## cubic La2O3 (space group Ia-3), As on La's site, on the 8a site with 6 O neighbours at a mean 2.45 Å
DD-RSH-CAM results
closest arsenic–oxygen distance, charge state +2: 1.67 Å
displacement of As from the lattice site in charge state +2: 0.73 Å
closest arsenic–oxygen distance, charge state 0: 1.78 Å
displacement of As from the lattice site in charge state 0: 0.65 Å

## lead(II) zirconate (space group Pbam), substitutional arsenic impurity at the oxygen site, substitutional on Wyckoff letter e (multiplicity 4), CN(Zr) = 2, CN(Pb) = 2, overall mean neighbour distance 2.33 Å
r2SCAN results
remark: this charge state isn't settled
closest arsenic–oxygen distance, charge state +7: 1.77 Å
displacement of As from the lattice site in charge state +7: 1.75 Å
closest arsenic–oxygen distance, charge state +5: 1.74 Å
displacement of As from the lattice site in charge state +5: 1.58 Å
closest arsenic–oxygen distance, charge state +4: 1.79 Å
displacement of As from the lattice site in charge state +4: 1.99 Å